Simulation summary

In2GaAlS6 (R3) / PBE (remark: doubtful: the result may have an error that comes from the set-up or the analysis) / mean distance from the S site to its first shell of neighbours: 2.512 Å